Calculations on Ba2SrSc2O6 (I4/mmm) with HSE yield a calculated E_g (direct) of 4.03 eV and a calculated E_g (with SOC) of 4.03 eV.